Simulation summary

With r²SCAN+rVV10, we obtain for PdSnAs (space group P21/c) an elastic shear modulus of 40 GPa and an E of 107 GPa.
With DFT-r2SCAN, we obtain for HfAu₄ (space group Pnma, orthorhombic) an elastic shear modulus of 47 GPa and an E of 128 GPa.
With r²SCAN+rVV10, we obtain for BN₄S₄F₃ (space group P2₁/c, monoclinic) an elastic shear modulus of 8 GPa and an E of 20 GPa.
Calculations on Ba₂SiSe₂S₂ (space group P2₁/m, monoclinic) with r²SCAN+rVV10 yield an elastic shear modulus of 19 GPa and an E of 49 GPa.
With r²SCAN+U, we obtain for delafossite CuRhO2 (space group R-3m) an elastic shear modulus of 46 GPa and an E of 127 GPa.
With DFT-r2SCAN, we obtain for Cr23C6-type Sc₂Ni₂₁B₆ an elastic shear modulus of 95 GPa and an E of 251 GPa.
With DFT-r2SCAN, we obtain for half-Heusler ScPdSb an elastic shear modulus of 51 GPa and an E of 132 GPa.
Calculations on Ga₂MoO₆ (space group P4₂/mnm, tetragonal) with r²SCAN+rVV10 yield an elastic shear modulus of 103 GPa and an E of 268 GPa.